freestanding corundum-type Al2O3 (α phase, R-3c) nanosheet with (0001) faces and a thickness of 7 cation layers, Miller indices w.r.t. a = 4.8, b = 4.8, c = 13.0 Å, 2 by 2 supercell, clean, 1 La_Al per 78 Å², dopants in the middle of the film
functional: r2SCAN+rVV10
remark: not checked against measurements; the k-mesh can miss a band edge
ionisation energy (face with the higher vacuum level): 6.38 eV
ionisation energy (face with the lower vacuum level): 5.72 eV
electron affinity (face with the higher vacuum level): 1.90 eV
electron affinity (face with the lower vacuum level): 1.23 eV
calculated band gap (counting any surface states): 4.48 eV

a free-standing (001) film of 6 cation layers cut from polar orthorhombic (Pca21) ZrO2, polar axis c, with 2 NH3 taken up on each face per 27 Å² cell, faces named by its polarization as cut
functional: r2SCAN+rVV10
remark: not checked against measurements; the film left that phase as it relaxed, and what it became depends on the search; sensitive to the arrangement of H; the k-mesh can miss a band edge
ionisation energy (polarization's positive face): 4.39 eV
ionisation energy (polarization's negative face): 4.39 eV

freestanding (100)-oriented antipolar Pbca Hf0.5Zr0.5O2 thin film with a thickness of 6 cation layers, 1 HF adsorbed on each side of the slab per 27 Å² cell, Hf and Zr on alternating planes, indexed to a 10.0 × 5.2 × 5.1 Å bulk cell
functional: r2SCAN+rVV10
remark: not checked against measurements; sensitive to the arrangement of H; the k-mesh can miss a band edge
ionisation energy (mean of both faces): 8.09 eV
electron affinity (mean of both faces): 3.61 eV
calculated band gap (counting any surface states): 4.48 eV

8-cation-layer free-standing (100) slab of NaCl-type MgO (Fm-3m), 2×2 supercell, 4 HF adsorbed on each surface per 35 Å² cell
functional: one-shot HSE06 on r2SCAN+rVV10 orbitals and geometries
remark: not checked against measurements; sensitive to the arrangement of H; the k-mesh can miss a band edge
ionisation energy (mean of both faces): 6.30 eV
electron affinity (mean of both faces): 1.06 eV
calculated band gap (counting any surface states): 5.25 eV

a free-standing (111) film of 6 cation layers cut from polar orthorhombic (Pca21) Hf0.5Zr0.5O2, polar axis c, Hf and Zr in alternate planes, 1×2 cell, with 2 × (OH⁻ added on the positive face and H⁺ added on the negative face), doped with 2 Y for Hf and 1 O vacancy per 91 Å² cell, dopants in the outermost cation layer at the polarization's positive face
functional: r2SCAN+rVV10
remark: not checked against measurements; includes a lasting rearrangement of the host; sensitive to the arrangement of H; the k-mesh can miss a band edge
ionisation energy (polarization's positive face): 6.69 eV
ionisation energy (polarization's negative face): 6.28 eV
electron affinity (polarization's positive face): 2.30 eV
electron affinity (polarization's negative face): 1.89 eV
calculated band gap (counting any surface states): 4.40 eV

a free-standing (001) film of 6 cation layers cut from monoclinic (P21/c) HfO2, 2×1 cell, bare, doped with 1 N for O and 1 F for O per 53 Å² cell, dopants in the second cation layer
functional: r2SCAN+rVV10
remark: not checked against measurements; the k-mesh can miss a band edge
ionisation energy (face near the dopants): 6.97 eV
ionisation energy (far face): 7.40 eV
electron affinity (face near the dopants): 3.19 eV
electron affinity (far face): 3.62 eV
calculated band gap (counting any surface states): 3.78 eV

P-3m1 hexagonal La2O3 (01-11) film, free-standing, 6 cation layers, 3.9 × 3.9 × 6.1 Å cell setting, +2% equibiaxial strain, adsorbate-free
functional: r2SCAN+rVV10
remark: the same calculation in HSE06 missed its lab check; the k-mesh can miss a band edge
ionisation energy (from the bulk band edge, mean of both faces): 5.12 eV

free-standing (110)-cut membrane of rutile-structured TiO2 (P42/mnm) comprising 6 cationic layers, dopants in the surface cation layer: 1 Y for Ti and 1 interstitial H in a bare 2×1 cell of 38 Å²
functional: one-shot HSE06 on r2SCAN+rVV10 orbitals and geometries
remark: not checked against measurements; the k-mesh can miss a band edge
ionisation energy (face near the dopants): 7.07 eV
ionisation energy (far face): 8.31 eV

free-standing (101) slab of tetragonal (P42/nmc) ZrO2 with 6 cation layers, clean slab co-doped (1 Nb_Zr, 1 N_O) per 45 Å² cell, dopants in the cation layer beneath the outermost one, indexed on a 3.6 × 3.6 × 5.2 Å cell
functional: r2SCAN+rVV10
remark: not checked against measurements; the k-mesh can miss a band edge
ionisation energy (face near the dopants): 7.14 eV
ionisation energy (far face): 7.15 eV
electron affinity (face near the dopants): 3.49 eV
electron affinity (far face): 3.50 eV
calculated band gap (counting any surface states): 3.64 eV

I41/amd TiO2 (anatase) as a freestanding (101) slab 6 cation layers thick, 2×1 cell, bare, doped with 1 N for O and 1 F for O per 39 Å² cell, dopants in the outermost cation layer
functional: r2SCAN+rVV10
remark: not checked against measurements; the k-mesh can miss a band edge
ionisation energy (face near the dopants): 7.37 eV
ionisation energy (far face): 7.46 eV
electron affinity (face near the dopants): 5.00 eV
electron affinity (far face): 5.08 eV
calculated band gap (counting any surface states): 2.37 eV

free-standing Hf0.5Zr0.5O2 slab (parent phase: monoclinic P21/c, orientation: (001), cation layers: 6), Hf and Zr in alternate planes, 2×1 cell, bare, doped with 1 Si for Hf per 53 Å² cell, dopants in the middle layers
functional: r2SCAN+rVV10
remark: not checked against measurements; the k-mesh can miss a band edge
ionisation energy (face with the higher vacuum level before doping): 7.80 eV
ionisation energy (face with the lower vacuum level before doping): 7.36 eV
electron affinity (face with the higher vacuum level before doping): 3.79 eV
electron affinity (face with the lower vacuum level before doping): 3.35 eV
calculated band gap (counting any surface states): 4.01 eV

free-standing Hf0.5Zr0.5O2 slab (parent phase: monoclinic P21/c, orientation: (-111), cation layers: 6), Hf and Zr planes in alternation, bare slab, 2 Sm substituted for Hf and 1 O vacancy per 44 Å² cell, dopants at mid-thickness
functional: r2SCAN+rVV10
remark: not checked against measurements; the k-mesh can miss a band edge; 4f levels left out
ionisation energy (face with the higher vacuum level): 6.89 eV
ionisation energy (face with the lower vacuum level): 6.36 eV
electron affinity (face with the higher vacuum level): 3.38 eV
electron affinity (face with the lower vacuum level): 2.85 eV
calculated band gap (counting any surface states): 3.51 eV

P-3m1 hexagonal La2O3 (0001) film, free-standing, 6 cation layers, 1 substitutional Lu on La sites per 53 Å² cell, first cation layer, no adsorbates, 2×2 in-plane supercell, hkl relative to a 3.9 Å × 3.9 Å × 6.1 Å cell
functional: one-shot HSE06 on r2SCAN+rVV10 orbitals and geometries
remark: not checked against measurements; the k-mesh can miss a band edge; 4f levels left out
ionisation energy (face near the dopants): 6.16 eV
ionisation energy (far face): 6.34 eV
electron affinity (face near the dopants): 1.15 eV
electron affinity (far face): 1.33 eV
calculated band gap (counting any surface states): 5.01 eV

free-standing ZrO2 slab (parent phase: monoclinic P21/c, orientation: (-111), cation layers: 6), clean surfaces, 1 Zn substituting for Zr and 1 O vacancy per 44 Å² cell, dopants in the surface cation layer
functional: r2SCAN+rVV10
remark: not checked against measurements; the k-mesh can miss a band edge
ionisation energy (face near the dopants): 6.89 eV
ionisation energy (far face): 6.81 eV
electron affinity (face near the dopants): 3.02 eV
electron affinity (far face): 2.93 eV
calculated band gap (counting any surface states): 3.87 eV

Pca2_1 HfO2 (111) slab in vacuum (6 cation layers), polar axis: c, cell: 1x2 (90 Å²), adsorbates per cell: 2 each of OH⁻ (positive face) and H⁺ (negative face), dopants per cell: 2 La on Hf sites (middle layers), O vacancies per cell: 1
functional: r2SCAN+rVV10
remark: not checked against measurements; sensitive to the arrangement of H; the k-mesh can miss a band edge
ionisation energy (polarization's positive face): 5.69 eV
ionisation energy (polarization's negative face): 6.30 eV
electron affinity (polarization's positive face): 1.91 eV
electron affinity (polarization's negative face): 2.52 eV
calculated band gap (counting any surface states): 3.78 eV

substrate-free film with 6 layers of cations cut parallel to (100) from a theta-phase Al2O3 crystal (C2/m), p(2×1), on each face 1 O each exchanged for 2 Cl per 33 Å² cell, hkl on a = 11.8, b = 2.9, c = 5.6 Å
functional: one-shot HSE06 on r2SCAN+rVV10 orbitals and geometries
remark: not checked against measurements; the k-mesh can miss a band edge
ionisation energy (mean of both faces): 9.04 eV
electron affinity (mean of both faces): 3.88 eV
calculated band gap (counting any surface states): 5.17 eV

I41/amd TiO2 (anatase) as a freestanding (101) slab 6 cation layers thick, (2×1) slab cell, clean, 1 Mg-for-Ti substitution and 1 V_O per 39 Å² surface unit cell, dopants in the surface cation plane
functional: r2SCAN+rVV10
remark: not checked against measurements; the k-mesh can miss a band edge
ionisation energy (face near the dopants): 7.15 eV
ionisation energy (far face): 7.66 eV
electron affinity (face near the dopants): 4.53 eV
electron affinity (far face): 5.05 eV
calculated band gap (counting any surface states): 2.61 eV

Pca2_1 ZrO2 (100) slab in vacuum (6 cation layers), polarization along c, 1×2 supercell of 51 Å², unpassivated, 1 La on Zr sites and 1 F on O sites, dopants at the surface cation layer
functional: one-shot HSE06 on r2SCAN+rVV10 orbitals and geometries
remark: not checked against measurements; the doped film is only metastable; the k-mesh can miss a band edge
ionisation energy (face near the dopants): 7.56 eV
ionisation energy (far face): 8.34 eV
electron affinity (face near the dopants): 2.34 eV
electron affinity (far face): 3.12 eV
calculated band gap (counting any surface states): 5.22 eV

Pca2_1 ZrO2 (010) slab in vacuum (6 cation layers), 2×1 surface cell, polar axis c, bare, 2 Gd on the Zr sublattice and 1 O vacancy per 54 Å² cell, defects in the middle layers
functional: r2SCAN+rVV10
remark: not checked against measurements; the doped film is only metastable; the k-mesh can miss a band edge; 4f levels left out
ionisation energy (face with the higher vacuum level): 8.00 eV
ionisation energy (face with the lower vacuum level): 7.88 eV
electron affinity (face with the higher vacuum level): 4.43 eV
electron affinity (face with the lower vacuum level): 4.31 eV
calculated band gap (counting any surface states): 3.57 eV

a free-standing (001) film of 6 cation layers cut from monoclinic (P21/c) ZrO2, 2×1 cell, bare, doped with 1 Sr for Zr and 1 O vacancy per 54 Å² cell, dopants in the outermost cation layer
functional: r2SCAN+rVV10
remark: not checked against measurements; the k-mesh can miss a band edge
ionisation energy (face near the dopants): 6.20 eV
ionisation energy (far face): 7.99 eV
electron affinity (face near the dopants): 2.25 eV
electron affinity (far face): 4.04 eV
calculated band gap (counting any surface states): 3.95 eV

free-standing ZrO2 slab (parent phase: monoclinic P21/c, orientation: (001), cation layers: 6), 2×1 cell, bare, 2 Nd_Zr + 1 V_O per 54 Å² cell, dopants in the second cation layer
functional: one-shot HSE06 on r2SCAN+rVV10 orbitals and geometries
remark: not checked against measurements; includes a lasting rearrangement of the host; the k-mesh can miss a band edge; 4f levels left out
ionisation energy (face near the dopants): 8.36 eV
ionisation energy (far face): 8.87 eV
electron affinity (face near the dopants): 3.02 eV
electron affinity (far face): 3.53 eV
calculated band gap (counting any surface states): 5.34 eV

a free-standing (100) film of 8 cation layers cut from rock salt (Fm-3m) AlN, 2×2 cell, with 3 H2O taken up on each face per 32 Å² cell
functional: r2SCAN+rVV10
remark: not checked against measurements; it may have no barrier to the lower form; sensitive to the arrangement of H; only metastable; the k-mesh can miss a band edge
ionisation energy (mean of both faces): 5.21 eV
electron affinity (mean of both faces): 1.60 eV
calculated band gap (counting any surface states): 3.61 eV

a free-standing (110) film of 6 cation layers cut from rutile (P42/mnm) GeO2, 2×1 cell, bare, doped with 2 Sc for Ge and 1 O vacancy per 36 Å² cell, dopants in the middle layers
functional: r2SCAN+rVV10
remark: not checked against measurements; the k-mesh can miss a band edge
ionisation energy (face with the higher vacuum level): 8.13 eV
ionisation energy (face with the lower vacuum level): 7.41 eV
electron affinity (face with the higher vacuum level): 6.84 eV
electron affinity (face with the lower vacuum level): 6.13 eV
calculated band gap (counting any surface states): 1.28 eV

10-cation-layer free-standing (110) slab of NaCl-type ZnO (Fm-3m), 2×2 supercell, 3 H2O adsorbed on each surface per 51 Å² cell
functional: r2SCAN+rVV10
remark: not checked against measurements; sensitive to the arrangement of H; the k-mesh can miss a band edge
ionisation energy (mean of both faces): 4.55 eV
electron affinity (mean of both faces): 2.72 eV
calculated band gap (counting any surface states): 1.83 eV

Pca2_1 Hf0.5Zr0.5O2 (100) slab in vacuum (6 cation layers), polarization along c, Hf and Zr in alternating planes, 1×2 cell, clean surfaces, 1 Zn substituting for Hf and 1 O vacancy per 51 Å² cell, dopants in the central layers
functional: r2SCAN+rVV10
remark: not checked against measurements; the doped film is only metastable; the k-mesh can miss a band edge
ionisation energy (face with the higher vacuum level before doping): 7.59 eV
ionisation energy (face with the lower vacuum level before doping): 7.34 eV
electron affinity (face with the higher vacuum level before doping): 3.81 eV
electron affinity (face with the lower vacuum level before doping): 3.55 eV
calculated band gap (counting any surface states): 3.79 eV

Pca2_1 HfO2 (111) slab in vacuum (6 cation layers), polar axis along c, 1×2 supercell, positive face with 2 added OH⁻ and negative face with 2 added H⁺, 1 substitutional Si on Hf per 90 Å² cell, dopants in the middle layers
functional: one-shot HSE06 on r2SCAN+rVV10 orbitals and geometries
remark: not checked against measurements; sensitive to the arrangement of H; the k-mesh can miss a band edge
ionisation energy (polarization's positive face): 7.25 eV
ionisation energy (polarization's negative face): 6.98 eV
electron affinity (polarization's positive face): 1.48 eV
electron affinity (polarization's negative face): 1.22 eV
calculated band gap (counting any surface states): 5.76 eV

a free-standing (100) film of 6 cation layers cut from cubic (fluorite, Fm-3m) CeO2, with 1 × (O replaced by NH) on each face per 29 Å² cell
functional: one-shot HSE06 on r2SCAN+rVV10 orbitals and geometries
remark: this method missed its lab check; sensitive to the arrangement of H; the k-mesh can miss a band edge
ionisation energy (from the bulk band edge, mean of both faces): 7.42 eV